At the binary-encounter-Bethe (BEB) theory on G0W0 levels//ωB97X-D3(BJ) level, gaseous TaO2 (name: tantalum dioxide) (remark: not checked against measurements) shows a 10 eV total electron ionisation (EI) cross-section of 0.147 Å², a 12 eV total electron ionisation (EI) cross-section of 0.487 Å², a 15 eV total electron ionisation (EI) cross-section of 1.71 Å², a 20 eV total electron ionisation (EI) cross-section of 3.61 Å², a 30 eV total electron ionisation (EI) cross-section of 5.93 Å² and a 50 eV total electron ionisation (EI) cross-section of 7.83 Å². According to binary-encounter-Bethe (BEB) theory on G0W0 levels//ωB97X-D3(BJ), gaseous As(NH2)(OtBu)2 (name: aminobis(tert-butoxy)arsine) (remark: not checked against measurements) has a 10 eV total electron ionisation (EI) cross-section of 0.141 Å², a 12 eV total electron ionisation (EI) cross-section of 1.05 Å², a 15 eV total electron ionisation (EI) cross-section of 4.17 Å², a 20 eV total electron ionisation (EI) cross-section of 11.6 Å², a 30 eV total electron ionisation (EI) cross-section of 22.5 Å² and a 50 eV total electron ionisation (EI) cross-section of 31.6 Å². At the binary-encounter-Bethe (BEB) theory on G0W0 levels//ωB97X-D3(BJ) level, gaseous OsO2 (name: osmium dioxide) (remark: not checked against measurements) shows a 10 eV total electron ionisation (EI) cross-section of 0.00142 Å², a 12 eV total electron ionisation (EI) cross-section of 0.289 Å², a 15 eV total electron ionisation (EI) cross-section of 1.09 Å², a 20 eV total electron ionisation (EI) cross-section of 2.91 Å², a 30 eV total electron ionisation (EI) cross-section of 5.39 Å² and a 50 eV total electron ionisation (EI) cross-section of 7.57 Å². At the binary-encounter-Bethe (BEB) theory on G0W0 levels//ωB97X-D3(BJ) level, gaseous SiMe(NCO) (name: (isocyanato)(methyl)silicon) (remark: not checked against measurements) shows a 10 eV total electron ionisation (EI) cross-section of 0.229 Å², a 12 eV total electron ionisation (EI) cross-section of 0.662 Å², a 15 eV total electron ionisation (EI) cross-section of 1.74 Å², a 20 eV total electron ionisation (EI) cross-section of 4.15 Å², a 30 eV total electron ionisation (EI) cross-section of 7.69 Å² and a 50 eV total electron ionisation (EI) cross-section of 10.6 Å².